DFT results

Formula, Space group, Functional, Remark, Formation energy [eV/atom]
Al2AsB3P4, #160, SevenNet-l3i5 (machine-learned potential), -, -0.26
ordered Ge0.3Si0.7, #8, r2SCAN, -, 0.01
In3GaAl2As5P, Cm, PET-MAD-S 1.6 (machine-learned potential), -, -0.46
Pt2Se6Zr, #12, r2SCAN+D3(BJ), -, -0.77
AgAsCa, #186, RPA@r2SCAN, -, -0.80
MgPb3S6Sn2, #12, r2SCAN, -, -0.73
Co4Sb3Sc8Sn, #8, PBEsol, -, -0.62
C12F8N4S2, C2/m, SevenNet-l3i5 (machine-learned potential), doubtful: it includes the strain energy of another functional's geometry, -0.35
AuCo3InNi, #187, HSE06, doubtful: it includes the strain energy of another functional's geometry, 0.00
MgSeSnTe, #156, r2SCAN+rVV10, -, -0.60
Ba4CuF12Zn, #12, r2SCAN, -, -3.57
HfSe, #63, PET-OMat-S (machine-learned potential), -, -1.06